Calculated properties

As measured, BN (h-BN, P63/mmc) at ambient pressure has a density of 2.27 g/cm³. As measured, BN (hexagonal (h-BN), P63/mmc) at ambient pressure has a = 2.5, c = 6.66 Å. Within rev-vdW-DF2, h-BN [P63/mmc] (at 0.5 GPa) is found to have a unit-cell parameter a of 2.509 Å, a unit-cell parameter c of 6.464 Å, a ρ$_{calc}$ of 2.339 g/cc, a mean NN distance of 1.448 Å, a shortest N–neighbor distance in the first coordination shell of 1.448 Å and a distance from N to its farthest first-shell neighbor of 1.448 Å.